Simulation summary

Crystal & Space group & Case & Method & Result \\
\hline
Pt7In3 & C2/m & - & DFT (r2SCAN) & shear elastic modulus 53 GPa; modulus of elasticity 147 GPa \\
LiAu3Ga & P2_1/m & - & DFT (r2SCAN) & volumetric mass density 13.10 g cm⁻³; decomposition energy ΔEd (compound minus competing phases) 19 meV atom⁻¹; atomisation energy per atom 3.26 eV per atom; DOS(EF) 0.28 per eV per atom \\
Fe53P & R32 & - & DFT (r2SCAN) & volumetric mass density 7.55 g cm⁻³; decomposition energy ΔEd (compound minus competing phases) 142 meV atom⁻¹; atomisation energy per atom 4.52 eV per atom; DOS(EF) 0.53 per eV per atom \\
Ta8Pd36Ag4C & P4mm & spin-unpolarized & DFT (r2SCAN) & V/N 15.2 Å³/atom \\
K2CdSnO4 & Pmn2_1 & - & a fit to the RPA's screening (on r2SCAN's bands) & range-separation parameter of the model dielectric function 1.29 Å⁻¹ \\
CuAl24B7N32 & P1 & - & hybrid DFT (HSE06) & calculated VBM–CBM gap 0.73 eV \\
WCoB & Pnma & H_{i} & DFT (r2SCAN) & binding energy of a single interstitial H atom -0.98 eV; ΔV_rel(H_i) 2.2 Å3; difference in total cell magnetic moment (with minus without one interstitial H atom) 0.00 μB \\
Sm2Pd5Cu5 & Pmmm & - & DFT (r2SCAN) & V/N 16.3 Å³/atom \\